Calculated properties

Within r2SCAN, an In–In defect pair (In<sub>Ga</sub>–In<sub>Ga</sub>) in gallium monoarsenide is found to have a minimum computed energy of the pair at 5.67 Å relative to the pair at its shortest separation (total charge 0) of -0.02 eV.
F on O's site next to Zr on In's site in bixbyite In2O3 in Ia-3 was studied in r2SCAN, where its minimum computed energy of the pair at 3.83 Å relative to the pair at its shortest separation (total charge +2) equals -0.11 eV, its minimum computed energy of the pair at 4.03 Å relative to the pair at its shortest separation (total charge +2) equals -0.18 eV, its minimum computed energy of the pair at 4.28 Å relative to the pair at its shortest separation (total charge +2) equals -0.20 eV, its minimum computed energy of the pair at 4.3 Å relative to the pair at its shortest separation (total charge +2) equals -0.20 eV, its minimum computed energy of the pair at 4.31 Å relative to the pair at its shortest separation (total charge +2) equals -0.14 eV and its minimum computed energy of the pair at 4.34 Å relative to the pair at its shortest separation (total charge +2) equals -0.13 eV.
Within r2SCAN, a Lu–N defect pair (Lu<sub>Hf</sub>–N<sub>O</sub>) in monoclinic hafnium(IV) oxide is found to have a minimum computed energy of the pair at 4.6 Å relative to the pair at its shortest separation (total charge -2) of -0.20 eV and a minimum computed energy of the pair at 4.92 Å relative to the pair at its shortest separation (total charge -2) of -0.24 eV.
A Ca–Ga defect pair (Ca<sub>Al</sub>–Ga<sub>Al</sub>) in α-aluminum(III) oxide was studied in r2SCAN, where its minimum computed energy of the pair at 3.85 Å relative to the pair at its shortest separation (total charge -1) equals -0.01 eV.
A Ge–Te defect pair (Ge<sub>Si</sub>–Te<sub>Si</sub>) in elemental silicon was studied in r2SCAN, where its minimum computed energy of the pair at 3.85 Å relative to the pair at its shortest separation (total charge +2) equals 0.06 eV, its minimum computed energy of the pair at 4.52 Å relative to the pair at its shortest separation (total charge +2) equals 0.05 eV and its minimum computed energy of the pair at 5.45 Å relative to the pair at its shortest separation (total charge +2) equals 0.05 eV.
F on N's site next to Zn on Ga's site in wurtzite GaN in P63mc was studied in r2SCAN, where its minimum computed energy of the pair at 3.23 Å relative to the pair at its shortest separation (total charge +1) equals 0.66 eV, its minimum computed energy of the pair at 3.73 Å relative to the pair at its shortest separation (total charge +1) equals 0.76 eV, its minimum computed energy of the pair at 3.74 Å relative to the pair at its shortest separation (total charge +1) equals 0.77 eV and its minimum computed energy of the pair at 4.54 Å relative to the pair at its shortest separation (total charge +1) equals 0.78 eV.
Within r2SCAN, As on Si's site next to B on Si's site in 4H-SiC in P63mc is found to have a minimum computed energy of the pair at 4.36 Å relative to the pair at its shortest separation (total charge 0) of 0.20 eV.
A Cl–Ta defect pair (Cl<sub>S</sub>–Ta<sub>W</sub>) in tungstenite (tungsten(IV) sulfide) in P6<sub>3</sub>/mmc was studied in r2SCAN, where its minimum computed energy of the pair at 3.96 Å relative to the pair at its shortest separation (total charge 0) equals 0.29 eV, its minimum computed energy of the pair at 4.6 Å relative to the pair at its shortest separation (total charge 0) equals 0.53 eV and its minimum computed energy of the pair at 5.06 Å relative to the pair at its shortest separation (total charge 0) equals 0.31 eV.
A Ca–O defect pair (Ca<sub>Al</sub>–O<sub>N</sub>) in aluminium nitride was studied in r2SCAN, where its minimum computed energy of the pair at 3.08 Å relative to the pair at its shortest separation (total charge 0) equals 1.10 eV, its minimum computed energy of the pair at 3.64 Å relative to the pair at its shortest separation (total charge 0) equals 1.04 eV and its minimum computed energy of the pair at 4.37 Å relative to the pair at its shortest separation (total charge 0) equals 0.98 eV.
Within r2SCAN, a Zr–vacancy defect pair (Zr<sub>Sc</sub>–V<sub>O</sub>) in C-type scandium sesquioxide is found to have a minimum computed energy of the pair at 4.65 Å relative to the pair at its shortest separation (total charge +3) of -0.47 eV and a minimum computed energy of the pair at 4.8 Å relative to the pair at its shortest separation (total charge +3) of -0.34 eV.
Within r2SCAN, Al on Mg's site next to Na on Mg's site in MgO in Fm-3m is found to have a minimum computed energy of the pair at 4.21 Å relative to the pair at its shortest separation (total charge 0) of -0.13 eV.
Ga on Ge's site next to Ga on Ge's site in rutile GeO2 in P42/mnm was studied in r2SCAN, where its minimum computed energy of the pair at 4.41 Å relative to the pair at its shortest separation (total charge -2) equals -0.15 eV.